DFT results

a-InGaZnO₄ (cooling rate 3 K/ps), In atom (bonded to 6 O at 2.14 to 2.34 Å), sample 2, generated by quenching, no defect introduced by r2SCAN with semicore states (remark: such values missed their lab check, which had only other elements; a learned potential made the glass) -> ¹¹⁵In quadrupole coupling C_Q (eQV_zz/h) 222 MHz